{"formula": "monoclinic TcSO6F", "sg": "P2_1/c", "xc": "r²SCAN+rVV10", "net magnetic moment [μB/atom]": 0.00}
{"formula": "trigonal K2Lu3Zn6Ge4", "sg": "P3m1", "xc": "r2SCAN", "net magnetic moment [μB/atom]": 0.00}
{"formula": "orthorhombic Ti3O3N2", "sg": "Cmcm", "xc": "PBEsol", "net magnetic moment [μB/atom]": 0.00}
{"formula": "α-germanium(II) sulfide", "xc": "r²SCAN+D4", "net magnetic moment [μB/atom]": 0.00}
{"formula": "rhombohedral CdInAsS", "sg": "R3m", "xc": "r²SCAN+rVV10", "net magnetic moment [μB/atom]": 0.00}
{"formula": "hexagonal Ba3Ta6Si4O26", "sg": "P-62m", "xc": "r2SCAN", "net magnetic moment [μB/atom]": 0.00}
{"formula": "tetragonal Ca5InSb2", "sg": "I4/mcm", "xc": "r²SCAN+rVV10", "net magnetic moment [μB/atom]": 0.04}
{"formula": "Zn(IO3)(OH)", "sg": "Cc", "xc": "r²SCAN+rVV10", "net magnetic moment [μB/atom]": 0.00}
{"formula": "Rb2ZrTe2Se", "sg": "Cmc21", "xc": "r2SCAN", "net magnetic moment [μB/atom]": 0.00}
{"formula": "trigonal Li2BaSrN2", "sg": "P-3m1", "xc": "r²SCAN+rVV10", "net magnetic moment [μB/atom]": 0.00}
{"formula": "orthorhombic Y4Sn3Si", "sg": "Amm2", "xc": "r2SCAN", "net magnetic moment [μB/atom]": 0.00}
{"formula": "LiSbS2", "sg": "I41/amd", "xc": "HSE06", "net magnetic moment [μB/atom]": 0.00}
{"formula": "tetragonal NaMg2As2H", "sg": "P4mm", "xc": "PBE", "net magnetic moment [μB/atom]": 0.00}
{"formula": "tetragonal Th2SnON", "sg": "I-4m2", "xc": "LDA", "net magnetic moment [μB/atom]": 0.00}
{"formula": "monoclinic La2SiBr2", "sg": "C2/m", "xc": "r²SCAN+rVV10", "net magnetic moment [μB/atom]": 0.00}
{"formula": "tetragonal CsGa2F7", "sg": "P4/mmm", "xc": "r2SCAN", "net magnetic moment [μB/atom]": 0.00}